the gas-phase oxygen transfer Rh(EtCp) + N2O → RhO(EtCp) + N2
functional: ωB97X-D3(BJ)
net charge on the Rh atom in reactant 1 by Hirshfeld partitioning: 0.23 e
R_N–O (reacting bond in reactant 2): 1.18 Å
Mayer bond order of the reacting N-O bond in the second reactant: 1.74
Hirshfeld partial charge on N at the reaction site of the second reactant: 0.22 e